Calculated properties

| Formula | Space group | Case | Method | Remark | Orientationally averaged effective hole mass (harmonic average) [m_e] |
|---|---|---|---|---|---|
| BN | Fmm2 | sheet, 2 layers | non-SCC DFTB+LJ (tight binding) | - | 0.651 |
| Cs2SnCl6 | I4/mmm | - | LDA | doubtful | 1.795 |